According to optB88-vdW//rev-vdW-DF2, the reaction NH₃* → NH₂* + H* on Rh(211) precovered with 1.7 hfac per nm² (1.78 nm² cell, hfac: hexafluoroacetylacetonate) (remark: the same calculation in rev-vdW-DF2 missed its lab check on clean surfaces' barriers; the layer has a lower arrangement that the search missed; the search may have missed a lower arrangement of the layer; any barrier to entering the layer is left out) has an energy of the activated complex relative to the reactant in the gas phase of -0.45 eV. At the RPBE//rev-vdW-DF2 level, the decomposition of HCOOH* into HCOO* and H* over Ir(111) with MeCp preadsorbed at 1.9 × 10¹⁴ cm⁻² (in-plane cell area 1.61 nm²) (remark: any barrier to entering the layer is left out) shows an energy of the activated complex relative to the reactant in the gas phase of 0.41 eV. According to r2SCAN+rVV10//rev-vdW-DF2, the reaction Mo((CH3)3CN)2(N(CH3)2)2* → Mo((CH3)3CN)2(CH3NCH2)(N(CH3)2)* + H* on Mo(321) precovered with 3.0 N(CH3)2 per nm² (in-plane cell area 1.67 nm²) (remark: the same calculation in rev-vdW-DF2 missed its lab check on clean surfaces' barriers; any barrier to entering the layer is left out; further bonds break past the saddle) has an energy of the activated complex relative to the reactant in the gas phase of -0.32 eV. According to rev-vdW-DF2, the reaction (CH3)2NNH2* → N(CH3)2* + NH2* on Ru(0001) precovered with 2.9 tmm per nm² (1.02 nm² cell, tmm: trimethylenemethane) (remark: this method missed its lab check on clean surfaces' barriers; any barrier to entering the layer is left out) has an energy of the activated complex relative to the reactant in the gas phase of -0.02 eV.